We ran vdW-DF-cx on Au substituting for Sn in SnAl4O7 (Pmn21) (1 in 4) (remark: doubtful: it includes the strain energy of another functional's geometry) and found that its substitution energy is 5.02 eV.

When a Cr dopant on a Ge site in InCuGeO4 (No. 9) (1 in every 4 substituted) is calculated with DFT (PBEsol), the substitution energy is -0.15 eV.

We ran r2SCAN meta-GGA on a Cu dopant on an Ir site in Ir3Ru3V2 (No. 187) (1 in every 9 substituted) and found that its substitution energy is 1.10 eV.

When a W dopant on a Ti site in tetragonal TiSrO3 (1 in every 8 substituted) is calculated with r2SCAN meta-GGA (remark: doubtful), the substitution energy is 3.82 eV.

When an I dopant on a Te site (next to 4 Zn) in Zn4Mg2Se3Te3 (No. 8) (1 in every 9 substituted) is calculated with DFT (PBEsol) (remark: doubtful), the substitution energy is 0.90 eV.

We ran DFT (PBEsol) on a Ge dopant on a N site in chalcopyrite-type CuPN2 (1 in every 16 substituted) and found that its substitution energy is 4.30 eV.

We ran DFT (PBEsol) on Sn substituting for Pt (11-fold site) in Pt2Si (P31m) (1 in 18) (remark: doubtful: the cell's symmetry or starting geometry may have kept it from a lower structure) and found that its substitution energy is 1.71 eV.

We ran PET-OMAD-S (machine-learned potential) on a Li dopant on a Nb site (5-fold site) in tetragonal Nb4N3 (1 in every 20 substituted) and found that its substitution energy is 0.04 eV.

We ran AM05 on an Au dopant on a Cu site in Al3Cu2Ba (No. 63) (1 in every 8 substituted) (remark: doubtful: it includes the strain energy of another functional's geometry) and found that its substitution energy is -0.68 eV.

When a Cd dopant on an Al site in AlFe2B2 (No. 127) (1 in every 6 substituted) is calculated with r2SCAN meta-GGA, the substitution energy is 3.34 eV.

When Pt substituting for Pd in Y3PdAg2 (P4/mmm) (1 in 4) is calculated with DFT (PBEsol), the substitution energy is -0.72 eV.

We ran MACE-MPA-0 (machine-learned potential) on an Ag dopant on a Zn site (site 2 of 3) in modified spinel Zn2SiO4 (1 in every 8 substituted) and found that its substitution energy is 3.40 eV.

When a Ba dopant on a La site in AlGa4Pt3La2 (No. 115) (1 in every 8 substituted) is calculated with r²SCAN+SOC (remark: doubtful: it includes the strain energy of another functional's geometry), the substitution energy is 1.28 eV.

When a B dopant on a C site in Nb2C (No. 62) (1 in every 8 substituted) is calculated with r2SCAN meta-GGA, the substitution energy is 0.97 eV.

When P substituting for S (site 2 of 2) in Y8C3NS4 (R-3m) (1 in 8) is calculated with DFT (PBEsol), the substitution energy is 1.79 eV.

When a Cl dopant on an O site (site 1 of 4) in SnSrO3 (No. 20) (1 in every 24 substituted) is calculated with DFT (PBEsol), the substitution energy is 2.99 eV.

We ran r2SCAN meta-GGA on a Nb dopant on a Ru site in C54 Al2Ru (1 in every 8 substituted) and found that its substitution energy is 2.98 eV.

When a Pt dopant on a Pb site in alpha-PbO2 (No. 60) (1 in every 8 substituted) is calculated with MS-B86bl (remark: doubtful: it includes the strain energy of another functional's geometry), the substitution energy is 1.04 eV.

When a Hg dopant on a Cu site in AlGaCu2Te4 (No. 121) (1 in every 8 substituted) is calculated with r2SCAN meta-GGA (remark: doubtful), the substitution energy is 0.80 eV.

We ran DFT (PBEsol) on Cl substituting for O (site 5 of 8) in Hf2SnGeO8 (Pm) (1 in 16) and found that its substitution energy is 3.96 eV.

We ran PET-OMat-S (machine-learned potential) on Cd substituting for Ta in B-Ta2O5 (C2/c) (1 in 8) and found that its substitution energy is 11.81 eV.

We ran DFT (PBEsol) on Al substituting for Ge in Mg2Cu3Ge (R-3m) (1 in 4) and found that its substitution energy is -0.32 eV.

We ran HSE06 hybrid DFT on a Ge dopant on a Ga site (site 2 of 3) in Ga4PdPt3Y2 (No. 21) (1 in every 12 substituted) and found that its substitution energy is 0.18 eV.

When a Te dopant on a Se site (next to 3 Cd and 1 Hg) in Hg2Cd2SSe3 (No. 160) (1 in every 12 substituted) is calculated with r²SCAN+D3(BJ) (remark: doubtful: it includes the strain energy of another functional's geometry), the substitution energy is 0.47 eV.